{"formula": "GeTe2", "sg": "P-3m1", "xc": "rVV10", "lowest optical phonon at the zone centre (negative if imaginary) [cm⁻¹]": 100.3}
{"formula": "CaAuO2", "sg": "C2/m, no. 12", "xc": "DFT (PBEsol)", "remark": "without LO-TO splitting", "top optical phonon [cm⁻¹]": 588}
{"formula": "Al4SiO8", "sg": "C2/m", "xc": "DFT (r2SCAN)", "mean electron mass [electron masses]": 0.41}
{"formula": "BaCu2GeS3Se", "sg": "P1", "xc": "SCAN0", "calculated smallest direct gap [eV]": 2.774}
{"formula": "TiV3NiZn", "sg": "I4/mmm, no. 139", "xc": "SevenNet-l3i5 (machine-learned potential)", "volume [Å³ per atom]": 13.7}
{"formula": "Hf2CdC", "sg": "R-3m", "xc": "SCAN+rVV10", "density of states within about 0.2 eV of the Fermi level [states/eV per atom]": 0.398}
{"formula": "GaAl2P2As", "sg": "I-4m2, no. 119", "case": "uniaxial strain ∥ [110]: +4.5%, transverse dimensions constant", "xc": "M08-HX", "calculated smallest direct gap [eV]": 4.441}
{"formula": "Ru3Al2Si", "sg": "P4/mmm, no. 123", "xc": "BEEF-vdW", "calculated band gap [eV]": 0.00}